Computed values

1. intermetallic Nb₅Rh₄Cu (P4/mmm, no. 123): r2SCAN meta-GGA shortest Nb–Cu distance 2.77 Å, shortest Nb–Rh distance 2.78 Å
2. intermetallic BaCa₂LaCo (P4/mmm, no. 123): r2SCAN meta-GGA enthalpy of formation 0.09 eV atom⁻¹
3. intermetallic Ca₂MgAg₃Ga₄ (P4̄m2, no. 115): r2SCAN meta-GGA ⟨V_Bader⟩(Ca) 14.9 Å³, ⟨V_Bader⟩(Mg) 7.2 Å³, ⟨V_Bader⟩(Ag) 25.8 Å³, ⟨V_Bader⟩(Ga) 23.4 Å³
4. ordered Mg₃.₅Zn₀.₅Pd (P3m1, no. 156): r2SCAN meta-GGA plasma energy ħω_p 6.08 eV, √⟨v_F²⟩ 8.89 ×10⁵ m/s, bulk resistivity × electron mean free path 12.4 ×10⁻¹⁶ Ω m², lowest plasma frequency ωp 5.73 eV, maximum plasma energy ħω_p 6.25 eV, ρλ product along the best axis 11.7 ×10⁻¹⁶ Ω m²
5. Zr₅CuGe₃ (zirconium copper germanide) (P6₃/mcm, no. 193): r2SCAN meta-GGA Zr 4d partial density of states at the Fermi level per eV per Zr atom 1.01, Cu 3d partial density of states at the Fermi level per eV per Cu atom 0.10, Ge 4s partial density of states at the Fermi level per eV per Ge atom 0.013, Ge 4p partial density of states at the Fermi level per eV per Ge atom 0.12
6. intermetallic ScZrIrCu (F4̄3m, no. 216): r2SCAN meta-GGA ⟨V_Bader⟩(Sc) 10.3 Å³, ⟨V_Bader⟩(Zr) 13.8 Å³, ⟨V_Bader⟩(Ir) 27.6 Å³, ⟨V_Bader⟩(Cu) 17.1 Å³
7. Sc8AlC4 (I4/m): r2SCAN meta-GGA enthalpy of formation -0.54 eV atom⁻¹
8. Pt₈In₂P (platinum indium phosphide) (P4/mmm, no. 123): r2SCAN meta-GGA Pt 5d partial density of states at the Fermi level per eV per Pt atom 0.52, In 5s partial density of states at the Fermi level per eV per In atom 0.10, In 5p partial density of states at the Fermi level per eV per In atom 0.069, P 3p partial density of states at the Fermi level per eV per P atom 0.13